Computed values

crystal  space group  case  theory  result  lab value
orthorhombic GeSiO4  C2221, no. 20  -  r2SCAN  magnetic moment per atom 0.00 μB/atom  -
monoclinic Al2TiO5  P2/m, no. 10  -  r2SCAN  crystallographic density D_x 3.68 g cm⁻³; energy above the convex hull of competing phases 22 meV/atom; cohesive energy E_c 6.55 eV/atom  Al2TiO5 (Cmcm): density 3.7 g/cm³
monoclinic KSc3O5  C2/m, no. 12  -  r2SCAN+rVV10  V/N 14.3 Å^3/atom  -
CaCuN  P42/mmc  (101) surface  r2SCAN  electron work function 2.41 eV  -